Computed values

DFT-LDA predicts that a neutral Ga-on-P antisite defect (site 1 of 6) in Ga2AlP3 (space group P3m1) (36-atom cell) has a net spin moment of the cell of 0.000 μB and a largest spin moment on one atom of 0.000 μB.
DFT (PBEsol) gives K2Na2HgAs2 (space group R-3m) a formation energy of -0.38 eV per atom.
DFT (PBEsol) gives Cd4ZnSe2S3 (space group P1) a hole mass (harmonic mean over directions) of 0.245 m_e and an energy of mixing from Cd4ZnS5 and Cd4ZnSe5 in the I-4 structure of 3.206 meV/atom.
mBEEF predicts that NbNiSn (110) (space group F-43m) (6.3 Å film) (remark: doubtful: it includes the strain energy of another functional's geometry) has a surface energy of 1.57 J/m².
r2SCAN meta-GGA gives SrCa2NSb (space group P4/mmm) a volume of 24.5 Å³ per atom.
DFT (PBEsol) gives BaLa2Pt (space group R-3m) a lowest optical phonon at the zone centre (negative if imaginary) of 25.17 cm⁻¹.
DFT-LDA predicts that a Pb dopant on a Ge site in Sc3CoIn3Ge2 (space group P31m) (1 in 6) (remark: doubtful: it includes the strain energy of another functional's geometry) has a substitution energy of 1.07 eV.
r2SCAN meta-GGA predicts that Sr4Zn2As2BiSb (space group Cm) has an electron effective mass of 0.55 electron masses.
DFT (PBEsol) predicts that Ni5Cu (11-20) (space group P-6m2) (4.9 Å film) has a surface energy of 2.60 J/m².
r2SCAN meta-GGA gives the neutral P vacancy (site 1 of 3) in La2Ir3NiP4 (space group P-4m2) (40-atom cell) a density of states within about 0.4 eV of the Fermi level of 0.539 states/eV per atom.
EAM (force field) predicts that TaMoNiAl (110) (space group F-43m) (6.5 Å film) has a surface energy of 1.53 J/m².
r2SCAN+SOC predicts that Ta3W4 (space group I4/mmm) (remark: doubtful: it includes the strain energy of another functional's geometry) has a formation energy of -0.09 eV per atom.